- film of hexagonal BN(0001) on trigonal BaMg2Sb2(0001): r2SCAN+rVV10 work of separation 0.39 J/m², shortest distance across 2.62 Å, interface dipole -1.19 eV
- film of cubic Ge(100) on tetragonal MgGeP2(001): r2SCAN+rVV10 (remark: this method missed its lab check) valence offset (film less substrate) 1.02 eV, conduction offset (film less substrate) -0.30 eV
- ScAu contact on AlGaN2(000-1): r2SCAN with HSE06 band edges (remark: this method failed its lab check) electron barrier 1.62 eV, hole barrier 2.56 eV
- amorphous Sc0.6Mg0.4O1.3 on top of InGaSb2: r2SCAN with hybrid band edges (remark: a learned potential made the glass; this method failed its lab check) electron barrier 3.097 eV, hole barrier 2.835 eV
- film of cubic Gd2Sn2O7(110) on cubic K3OI(110): r2SCAN+rVV10 work of separation 0.45 J/m², shortest distance across 2.71 Å, interface dipole 1.93 eV
- film of trigonal TiS2(0001) on orthorhombic Mg2PN3(100): r2SCAN+rVV10 work of separation 0.73 J/m², shortest distance across 2.58 Å, interface dipole 2.30 eV
- film of tetragonal Pd4S(001) on hexagonal Ti5Si3(10-10): r2SCAN+rVV10 work of separation 5.01 J/m², shortest distance across 2.29 Å, contact potential 1.03 eV
- film of hexagonal NbN(10-11) on rhombohedral MgAl2Se4(0001): r2SCAN+rVV10 (remark: this method failed a lab check: work of separation) work of separation 0.90 J/m²
- Bi contact on InAlP2(001): DFT-r2SCAN interface energy 0.59 J/m²
- film of orthorhombic MoO3(100) on orthorhombic CaCl2(110): r2SCAN+rVV10 with HSE06 band edges valence offset (film less substrate) -1.54 eV, conduction offset (film less substrate) -5.38 eV
- film of orthorhombic MoO3(100) on cubic GaAs(110): r2SCAN+rVV10 with HSE06 band edges valence offset (film less substrate) -3.15 eV, conduction offset (film less substrate) -1.26 eV
- film of orthorhombic YAlO3(001) on cubic Ir(110): r2SCAN+rVV10 (remark: this method missed its lab check) static permittivity of the film along the normal 17.3
- film of orthorhombic Mo2C(101) on cubic K2O(110): r2SCAN+rVV10 shortest distance across 1.89 Å, interface dipole 3.94 eV
- film of cubic HoTe(100) on trigonal Ta2C(10-10): r2SCAN+rVV10 work of separation 2.97 J/m², shortest distance across 2.37 Å, contact potential -2.09 eV
- Au(111) on NbN(001) (rock salt type): r2SCAN+rVV10 work of separation 1.96 J/m², work of adhesion (at most twice the metal's surface energy) 1.96 J/m², spacing 2.59 Å
- ScPd2Ga contact on Ge(111): DFT-r2SCAN interface energy 0.18 J/m²